## Pd5SnSi (P4/mmm), silicon-site germanium (Ge_Si), 1-in-4 replacement
PET-OMat-S (machine-learned potential) results
substitution energy: 0.65 eV